First-principles data

formula; symmetry; case; functional; net unpaired spin inside the atomic Voronoi polyhedron [electrons]
4H-SiC; P63mc; O on C's site next to Sc on Si's site, 4H polytype, charge 0, spin 1/2, on the hexagonal site of C and the quasi-cubic site of Si, about C1 symmetry, nucleus: Si with 4 C at 1.87 to 1.89 Å, 2.92 Å from the atom with the most spin; r2SCAN on HSE06 geometries; 0.029